Formula; Symmetry; Case; Theory; Theoretical bandgap [eV]
BeAlB; F-43m; (110) surface, 3.5 Å film; GGA-PBEsol; 0.00